crystal & symmetry & case & functional & average volume per atom [A^3/atom] \\
\hline
VNbN₂ & Pmma & +1.5% biaxial strain parallel to (010) & PBE & 10 \\
Cs₂O₆BrCl & Cm & - & SevenNet-l3i5 (machine-learned potential) & 22 \\
GaIn₂S₃ & Immm & +1.5% biaxial strain parallel to (001) & r2SCAN & 22 \\
ZrHf₂CN₂ & P3̄m1 & uniaxially strained by +2% along [0001] & PBEsol & 12 \\
Mo4AlC3 & P63/mmc & -1.5% uniaxial strain along [11-20] & r2SCAN & 12 \\
Rb3CsCl3I & Pm-3m & - & PBE & 44 \\
WNbSe₂Te₂ & P3m1 & - & LDA & 22 \\
NbAlC₂ & P3m1 & - & PET-OMat-S (machine-learned potential) & 12 \\